Simulation summary

DD-r2SCAN run on monoclinic ZrO2 in P21/c, #14, point defect Ni_Zr, M_tot = 2 μ_B at q = 0, M_tot = 1 μ_B at q = -1 (remark: the same atoms are lower as another defect; other motions may carry the capture; from an extrapolated curve; such barriers missed their lab check, and real ones can be far lower) finished: electron capture barrier from Marcus theory (initial charge state 0) = 1.78 eV